Simulation summary

Q: What does SOGGA give for the Bi$_2$O$_2$S (100) surface (Pnnm) (5.7 Å film) (remark: doubtful: it includes the strain energy of another functional's geometry)?
A: The surface energy is 0.7 J/m².

Q: What does DFT-r2SCAN give for the (110) surface of Ti2TaSb (P4/mmm) (9.7 Å film)?
A: The surface energy is 1.5 J/m².

Task: estimate the DFT-HSE06 result for the (100) surface of La2Pd2Sn (P4/mbm) (3.9 Å film) (remark: doubtful: it includes the strain energy of another functional's geometry).
Answer: surface energy 1.1 J/m²

Q: What does DFT-HSE06 give for the LuCuAs$_2$ (100) surface (P4/nmm) (3.8 Å film) (remark: doubtful: it includes the strain energy of another functional's geometry)?
A: The surface energy is 1.0 J/m².

Task: estimate the DFT-PBEsol result for the CaVB$_4$ (11$\bar{2}$0) surface (P6/mmm) (4.5 Å film).
Answer: surface energy 2.6 J/m²

Q: What does DFT-r2SCAN give for the (110) surface of AgAl3 (P4/nmm) (6.1 Å film)?
A: The surface energy is 1.1 J/m².

Task: estimate the DFT-HSE06 result for the (10-10) surface of Y4PdAg2Ga (R-3m) (5.8 Å film) (remark: doubtful: it includes the strain energy of another functional's geometry).
Answer: surface energy 1.2 J/m²

Q: What does DFT-PBEsol give for the (100) surface of Pd3Au2AgSn6 (C2/m) (6.6 Å film)?
A: The surface energy is 1.0 J/m².